Simulation summary

We ran r²SCAN on Fe on Ga's site at the Ga core of the 90° Shockley partial in GaSb (F-43m) (Burgers vector 1/6⟨112⟩, line along ⟨110⟩, glide plane (111), core structure: glide set, with the double-period reconstruction, one defect per 17.3 Å of line) (remark: not checked against measurements; includes the potential of a charged line, which depends on the cell) and found that its charge transition level ε(0/-1) at the dislocation core, relative to the bulk VBM is 0.20 eV.